First-principles data

| formula | space group | case | method | cell volume per atom [Å³/atom] |
|---|---|---|---|---|
| CMo$_2$NTi$_2$ | I-4m2 | pressurized to 3 GPa | PBE | 12.6 |